First-principles data

r2SCAN+rVV10 predicts that Ru(0001)-supported Nb4 cluster (lowest heaped or upright form) has a smallest Nb-Nb separation within the cluster of 2.45 angstrom, a closest contact with a surface Ru atom of 2.50 angstrom, a total Bader charge of the cluster of 1.95 e, a Hirshfeld net spin population N↑ − N↓ of the cluster of 0.0 μ_B and an adhesion energy from a single-point free-cluster reference at the supported geometry (positive if bound) of 14.58 eV.

r2SCAN+rVV10 gives Nb_4 adsorbed on a 2D h-BN monolayer (lowest heaped or upright form) a smallest Nb-Nb separation within the cluster of 2.33 angstrom, a closest contact with a surface N atom of 2.33 angstrom, a total Bader charge of the cluster of 0.97 e, a Hirshfeld net spin population N↑ − N↓ of the cluster of 0.0 μ_B and an adhesion energy from a single-point free-cluster reference at the supported geometry (positive if bound) of 2.15 eV.

r2SCAN+rVV10 gives W(110)-supported Nb2 cluster (lowest flat-lying form) a smallest Nb-Nb separation within the cluster of 2.60 angstrom, a closest contact with a surface W atom of 2.56 angstrom, a total Bader charge of the cluster of 0.60 e, a Hirshfeld net spin population N↑ − N↓ of the cluster of 0.0 μ_B and an adhesion energy from a single-point free-cluster reference at the supported geometry (positive if bound) of 10.77 eV.

r2SCAN+rVV10 gives Cu(111)-supported Nb6 cluster (lowest heaped or upright form) a smallest Nb-Nb separation within the cluster of 2.39 angstrom, a closest contact with a surface Cu atom of 2.54 angstrom, a total Bader charge of the cluster of 1.95 e, a Hirshfeld net spin population N↑ − N↓ of the cluster of 0.0 μ_B and an adhesion energy from a single-point free-cluster reference at the supported geometry (positive if bound) of 13.18 eV.